Simulation summary

Crystal & System & Theory & Remark & Result \\
\hline
amorphous SiO2 with 4.1 OH per nm² & reaction C5H15N2Si* + H* → CH4 + C4H12N2Si* at a full inhibitor layer of tris(dimethylamino)(methyl)silane (bound by SiMe(NMe2)3 + H* → SiC5H15N2* + C2H7N; 1.4 per nm²), 1.45 nm² cell & rev-vdW-DF2//r²SCAN+rVV10 & r2SCAN+rVV10 missed its lab check on layers' densities and losses; one patch of a glass that a learned potential made; the saddle may be that of another motion; the slab has a lower form & energy barrier to reaction 2.59 eV \\
clean InP(110) & reaction Si2H6(g) → SiH3* + SiH3* (dissociative adsorption; SiH3 goes to the In atom and SiH3 to the P atom) at two top atoms that surface each other across a trough (bare In and bare P), 1.47 nm² cell & rev-vdW-DF2//r²SCAN+rVV10 & r2SCAN+rVV10 missed its lab check on barriers & activation energy Ea measured from the adsorbed state 0.83 eV; TS energy relative to isolated reactants 0.25 eV; reverse activation energy 0.84 eV; overall energy barrier (largest rise from any state to a subsequent one) 0.83 eV \\